Crystal, Space group, Case, Method, Electron affinity [eV]
triclinic RbSbF3Br (010) surface, #2, d_slab = 13.6 Å, PBEsol, 2.2